the (110) InLi surface (Pm-3m, no. 221) (4.7 Å thick layer) was studied in PBEsol, where its density of states N(E) averaged over approximately E_F ± 0.2 eV equals 0.314 states/eV per atom.
CaF2-type NiSi2 was studied in LDA, where its density of states N(E) averaged over approximately E_F ± 0.2 eV equals 0.290 states/eV per atom and its average Fermi velocity equals 6.892 10⁵ m/s.
Within PBEsol, a (0001) film of NbSi2 (~9 Å thick, outermost Nb replaced by Cr) is found to have a density of states N(E) averaged over approximately E_F ± 0.2 eV of 0.672 states/eV per atom, an electron spin polarization in an energy window around E_F of -27.20 % and a largest on-site spin moment of 2.147 Bohr magnetons.
the (001) orthorhombic IrSi surface (12.5 Å thick layer) was studied in PBE, where its density of states N(E) averaged over approximately E_F ± 0.2 eV equals 0.464 states/eV per atom.
Within r2SCAN+rVV10, CN2TaW2 (Amm2, no. 38) is found to have a density of states N(E) averaged over approximately E_F ± 0.2 eV of 0.325 states/eV per atom.
the (111) L12 AlCu3 surface (8.5 Å thick layer) was studied in PBEsol (remark: doubtful), where its density of states N(E) averaged over approximately E_F ± 0.2 eV equals 0.387 states/eV per atom.
Within r²SCAN, the (110) CNNbZr surface (P4/mmm, no. 123) (4.5 Å thick layer) is found to have a density of states N(E) averaged over approximately E_F ± 0.2 eV of 0.416 states/eV per atom.
the (111) Ir2P surface (Fm-3m, no. 225) (9.7 Å thick layer) was studied in r²SCAN, where its density of states N(E) averaged over approximately E_F ± 0.2 eV equals 0.296 states/eV per atom.